MgCd4O5 (I-4) by G0W0 from r2SCAN => calculated smallest vertical QP gap minus fundamental QP gap (G₀W₀ without e–h interaction) 0.00 eV
NaTaN2 (R-3m) by G0W0 from r2SCAN => calculated smallest vertical QP gap minus fundamental QP gap (G₀W₀ without e–h interaction) 0.64 eV
Rb3ThF7 (Cm) by G0W0 from r2SCAN => calculated smallest vertical QP gap minus fundamental QP gap (G₀W₀ without e–h interaction) 0.02 eV
CdAlSbSe (R3m) by G0W0 from r2SCAN => calculated smallest vertical QP gap minus fundamental QP gap (G₀W₀ without e–h interaction) 0.00 eV
chalcopyrite MgSiAs2 (I-42d) by G0W0 from r2SCAN => calculated smallest vertical QP gap minus fundamental QP gap (G₀W₀ without e–h interaction) 0.00 eV
Sn(PO4)(OH) (P-1) by G0W0 from r2SCAN => calculated smallest vertical QP gap minus fundamental QP gap (G₀W₀ without e–h interaction) 0.00 eV
MgCd2S3 (Cmc21) by G0W0 from r2SCAN => calculated smallest vertical QP gap minus fundamental QP gap (G₀W₀ without e–h interaction) 0.00 eV
Ti2Sn3O10 (P-421m) by G0W0 from r2SCAN => calculated smallest vertical QP gap minus fundamental QP gap (G₀W₀ without e–h interaction) 0.00 eV
arsenopyrite FeAsS by G0W0 from r2SCAN => calculated smallest vertical QP gap minus fundamental QP gap (G₀W₀ without e–h interaction) 0.11 eV